First-principles data

compound & case & theory & effective number of nearest neighbors of Nb & mean bond length around Nb [Å] & effective number of nearest neighbors of Hf & mean bond length around Hf [Å] & effective number of nearest neighbors of Zr & mean bond length around Zr [Å] \\
\hline
monoclinic P21/c phase of Hf0.5Zr0.5O2 with 12.5% substitutional Nb on the cation sublattice, compensated by vacancies on 3.12% of the same sublattice & stress-free, Zr14Hf13Nb4O64 SQS supercell, one configuration & r²SCAN+rVV10 & 5.6 & 2.001 & 6.8 & 2.124 & 6.7 & 2.136 \\